Calculated properties

1. HNMe2 adsorbed on GaN(0001), with OH on three in four of the top Ga atoms and H2O on the rest, coverage 0.95 per nm², intact: ωB97M-V//r2SCAN+rVV10 (remark: not checked against measurements; the slab has an unscreened polarization field; the surface is metastable, as it has a lower form; at best metastable, as a reacted form is lower in r2SCAN+rVV10) E_slab+ads − E_slab − E_ads,free -0.65 eV
2. amorphous InGaZnO4 (cooled at 270 K/ps), H atom (neighbours Zn at 1.70 Å (which has 4 O); nearest O at 2.33 and 2.37 Å) with the most spin in its sphere at interstitial H (charge 0; as H on metal; nearest metals Zn at 1.7 Å, Ga at 2.4 Å, Zn at 2.5 Å, Ga at 2.8 Å and In at 3.0 Å): LAK on r2SCAN geometries (remark: a learned potential made the glass; the structure isn't a minimum in HSE06; this form is never the stable one in HSE06) N_s↑ − N_s↓ in the atom's PAW sphere 0.231 electrons